Calculated properties

Compound; System; Method; Remark; Initial-state Se 3d core-level binding-energy shift relative to the perfect crystal, averaged over 2 atoms 4.7 Å from the defect center [eV]
2H-tungsten diselenide; complex of Re on the W site and an interstitial H atom, 2H stacking, cell parameters taken from experiment, defect charge 0; r²SCAN; such values missed their lab check, which had only other elements; 0.06